MgSc₃ [Imm2, orthorhombic]; DFT-PBEsol; density 2.845 g/cm³; mean distance to the nearest neighbour 3.152 Å; lattice constant a 3.241 Å; lattice constant b 10.41 Å; lattice constant c 5.506 Å; mean distance from Sc to its 12 nearest neighbours 3.205 Å
YSc₇In₄N₁₂ [I4mm, tetragonal]; r²SCAN+rVV10; calculated band gap 0.7 eV
Cu₂Al₃ [P-3m1, trigonal], zinc at the aluminum position (ZnAl) (11-fold site), biaxial ε∥ = +1.6% on (0001), doping level 1/27; DFT-r2SCAN (remark: doubtful); substitution energy -0.1 eV
Ta₃V₃B₄ [P2/m, monoclinic], nitrogen at the boron position (N(B)) (site 1 of 2), 25% N substitution; r²SCAN+D3(BJ)-ATM+SOC (remark: doubtful: the average over energy may be far from the value at the Fermi level itself, and can even change the other way); density of states within about 0.4 eV of the Fermi level 0.344 states/eV per atom
β-silicon nitride, (0001) face, 5.9 Å slab; DFT (LDA) (remark: doubtful: it includes the strain energy of another functional's geometry); surface energy 3.0 J/m2 [measured: Si3N4 (phase not stated): mean surface energy 1.8 J/m² (clean powder)]
NbW3Se8 [P-6m2], As substituting for Se (site 2 of 4), 1 in 24; optB88-vdW; density of states within about 0.4 eV of the Fermi level 0.350 states/eV per atom
LiAlPI [R3m, rhombohedral], mercury at the lithium position (HgLi), 1-in-7 replacement; DFT (LDA); substitution energy 0.4 eV
Sn3Si5Ge8 [Pmm2], Ga substituting for Si (site 3 of 4), 1 in 10; DFT-PBE; lattice constant a 4.125 Å; lattice constant b 8.191 Å; lattice constant c 11.77 Å; mean distance from the doped site to its 4 nearest neighbours 2.496 Å; change in volume per atom 0.353 %
CrWN2 [P-3m1]; DFT-PBE; density of states within about 0.4 eV of the Fermi level 0.674 states/eV per atom
In₃AlN₄ [Pm, monoclinic], zinc at the aluminum position (ZnAl), 1-in-4 replacement; DFT-r2SCAN; substitution energy 4.2 eV
ZrTi₃O₈ [Pm, monoclinic], neutral oxygen vacancy (VO) (site 8 of 8), cell size N_atoms = 24; HSEsol; calculated widest gap near the Fermi level 3.368 eV; calculated gap between filled and empty levels 1.320 eV
Sc₄Ir₇Si₆ [Im-3m, cubic], germanium at the silicon position (GeSi), 1-in-12 replacement; PET-OMat-S (machine-learned potential); substitution energy 0.5 eV
Hf₅ZrC₂N₄ [Cmmm, orthorhombic]; PET-MAD-S 1.6 (machine-learned potential); shear modulus (Hill average) 157.6 GPa; Young's modulus (Hill average) 381.2 GPa; highest zone-centre vibration of the computed cell 585.4 cm⁻¹; energy of mixing from Zr3CN2 and Hf3CN2 in the I4/mmm structure 3.187 meV/atom
Al₂NP [P3m1, trigonal], neutral oxygen interstitial (Oᵢ), biaxially strained by -2% in the (0001) plane (ordered-cell indices), supercell of 36 atoms, chemical potentials of the pure elements; DFT-PBEsol (remark: doubtful); formation energy -2.0 eV
GeC (germanium carbide) [P6₃/mmc, hexagonal]; LDA+SOC; calculated smallest direct gap 0.500 eV
Zr₂NbMoN₄ [Pmm2, orthorhombic], neutral zirconium vacancy (VZr) (site 2 of 2), cell size N_atoms = 32; DFT (LDA); density of states within about 0.4 eV of the Fermi level 0.367 states/eV per atom